SrPb5Te6 (C2/m, no. 12) was studied in DFT-HSE06, where its density equals 7.427 g/cm³, its mean distance to the nearest neighbour equals 3.254 Å, its lattice constant a equals 8.029 Å, its lattice constant b equals 13.90 Å, its lattice constant c equals 8.026 Å and its β of the conventional cell equals 109.5 °.
Ac4N2O2BrCl (Cm) was studied in DFT-r2SCAN, where its density equals 7.466 g/cm³, its mean distance to the nearest neighbour equals 2.632 Å, its lattice constant a equals 17.15 Å, its lattice constant b equals 4.237 Å, its lattice constant c equals 7.337 Å and its β of the conventional cell equals 115.3 °.
Within DFT-PBEsol, K2Se2P2TeS (P1, no. 1) is found to have a density of 2.955 g/cm³, a mean distance to the nearest neighbour of 2.476 Å, a lattice constant a of 6.126 Å, a lattice constant b of 6.773 Å, a lattice constant c of 7.032 Å and a mean distance from S to its nearest neighbour of 2.015 Å.
PtAu (P4/mmm, no. 123) (3 + 3 superlattice) was studied in DFT-r2SCAN, where its density equals 19.87 g/cm³, its mean distance to the nearest neighbour equals 2.802 Å, its lattice constant a equals 2.837 Å, its lattice constant c equals 12.22 Å, its mean distance from Au to its 12 nearest neighbours equals 2.890 Å and its mean distance from Pt to its 12 nearest neighbours equals 2.813 Å.
Within DFT-r2SCAN, HfZr3Ge2N2 (P3m1, no. 156) is found to have a density of 8.274 g/cm³, a mean distance to the nearest neighbour of 2.407 Å, a lattice constant a of 3.278 Å, a lattice constant c of 13.49 Å and a mean distance from the Ge site to its 12 nearest neighbours of 3.059 Å.
Within DFT-r2SCAN, Cs4BaSr3As2Sb2 (Fmm2, no. 42) is found to have a density of 3.974 g/cm³, a mean distance to the nearest neighbour of 3.386 Å, a lattice constant a of 11.30 Å, a lattice constant b of 11.37 Å, a lattice constant c of 17.24 Å and a mean distance from Sr to its 4 nearest neighbours of 3.253 Å.
Within DFT-HSE06, PbZn3Te4 (P-43m, no. 215) is found to have a density of 5.674 g/cm³, a mean distance to the nearest neighbour of 2.755 Å, a lattice constant a of 6.443 Å and a mean distance from the Te site to its 3 nearest neighbours of 2.712 Å.
TiSnS2Se2 (P1, no. 1) was studied in r²SCAN+D3(BJ), where its density equals 4.689 g/cm³, its mean distance to the nearest neighbour equals 2.472 Å and its mean distance from Ti to its 6 nearest neighbours equals 2.527 Å.
Ga2SbP (P-4m2, no. 115) was studied in DFT-r2SCAN, where its density equals 4.993 g/cm³, its mean distance to the nearest neighbour equals 2.467 Å, its mean distance from P to its 4 nearest neighbours equals 2.424 Å and its mean distance from Sb to its 4 nearest neighbours equals 2.599 Å.
Within DFT-PBEsol, Y2NiIn (P4/mmm, no. 123) is found to have a density of 6.612 g/cm³, a mean distance to the nearest neighbour of 2.988 Å, a lattice constant a of 3.385 Å, a lattice constant c of 7.700 Å and a mean distance from the In site to its 14 nearest neighbours of 3.383 Å.
Within DFT-r2SCAN, YZrIr2Al (I-4m2, no. 119) is found to have a density of 9.881 g/cm³, a mean distance to the nearest neighbour of 2.721 Å, a lattice constant a of 4.130 Å, a lattice constant c of 11.65 Å and a mean distance from the Zr site to its 8 nearest neighbours of 2.774 Å.
Within DFT-r2SCAN, Ge6S5Se (C2/m, no. 12) is found to have a density of 4.620 g/cm³, a mean distance to the nearest neighbour of 2.622 Å, a lattice constant a of 6.645 Å, a lattice constant b of 11.61 Å, a lattice constant c of 6.675 Å and a β of the conventional cell of 109.5 °.
InGa6P4Sb3 (Cm, no. 8) was studied in DFT-r2SCAN, where its density equals 4.981 g/cm³, its mean distance to the nearest neighbour equals 2.437 Å, its lattice constant a equals 13.66 Å, its lattice constant b equals 4.091 Å, its lattice constant c equals 12.25 Å and its β of the conventional cell equals 95.51 °.
Cd2B (P-3m1, no. 164) was studied in DFT-r2SCAN, where its density equals 8.045 g/cm³, its mean distance to the nearest neighbour equals 2.512 Å, its lattice constant a equals 3.174 Å and its mean distance from the Cd site to its first shell of neighbours equals 2.962 Å.
Sm6IrO12 (R-3, no. 148) was studied in DFT-PBEsol (remark: doubtful), where its density equals 8.163 g/cm³, its mean distance to the nearest neighbour equals 2.127 Å, its lattice constant a equals 9.833 Å, its lattice constant c equals 9.376 Å and its mean distance from the Sm site to its 7 nearest neighbours equals 2.350 Å.
Ge5STe4 (C2/m, no. 12) was studied in DFT-r2SCAN, where its density equals 5.974 g/cm³, its mean distance to the nearest neighbour equals 2.862 Å, its lattice constant a equals 13.73 Å, its lattice constant b equals 4.154 Å, its lattice constant c equals 10.13 Å and its β of the conventional cell equals 119.4 °.
Ba2InBiO6 (Fm-3m, no. 225) was studied in DFT-r2SCAN, where its density equals 7.574 g/cm³, its mean distance to the nearest neighbour equals 2.280 Å, its lattice constant a equals 8.476 Å and its mean distance from the In site to its 6 nearest neighbours equals 2.143 Å.
Ag2ZnPbTe4 (I-42m, no. 121) was studied in DFT-r2SCAN, where its density equals 6.279 g/cm³, its mean distance to the nearest neighbour equals 2.722 Å, its lattice constant a equals 6.381 Å, its lattice constant c equals 12.97 Å and its mean distance from the Pb site to its 4 nearest neighbours equals 2.938 Å.
K3La2TbS6 (C2/m, no. 12) was studied in DFT-PBEsol, where its density equals 3.796 g/cm³, its mean distance to the nearest neighbour equals 2.885 Å, its lattice constant a equals 7.219 Å, its lattice constant b equals 12.50 Å, its lattice constant c equals 7.625 Å and its β of the conventional cell equals 108.4 °.
Within DFT-r2SCAN, InGa2AlAs4 (P-42m, no. 111) is found to have a density of 4.996 g/cm³, a mean distance to the nearest neighbour of 2.487 Å, a lattice constant a of 5.774 Å, a lattice constant c of 5.790 Å and a mean distance from As to its 4 nearest neighbours of 2.504 Å.
In the lab, AlScO3 (perovskite, Pnma) shows a density of 4.28 g/cm³. Within DFT-r2SCAN, AlScO3 (P21/m) is found to have a density of 3.723 g/cm³, a mean distance to the nearest neighbour of 1.847 Å, a lattice constant a of 5.385 Å, a lattice constant b of 3.571 Å, a lattice constant c of 5.750 Å and a β of the conventional cell of 104.6 °.
Cu3BiS4 (I-42m, no. 121) was studied in DFT-r2SCAN, where its density equals 5.424 g/cm³, its mean distance to the nearest neighbour equals 2.321 Å, its lattice constant a equals 5.470 Å, its lattice constant c equals 10.80 Å and its mean distance from the Bi site to its 4 nearest neighbours equals 2.626 Å.
Within DFT-PBEsol, SiGe (Amm2) is found to have a density of 3.926 g/cm³, a mean distance to the nearest neighbour of 2.390 Å, a lattice constant a of 3.922 Å, a lattice constant b of 7.840 Å, a lattice constant c of 11.08 Å and a mean distance from the Ge site to its 4 nearest neighbours of 2.413 Å.
Within DFT-PBEsol, Ti3C2N (P-3m1, no. 164) is found to have a density of 5.186 g/cm³, a mean distance to the nearest neighbour of 2.121 Å, a lattice constant a of 3.014 Å, a lattice constant c of 7.391 Å and a mean distance from the Ti site to its 6 nearest neighbours of 2.132 Å.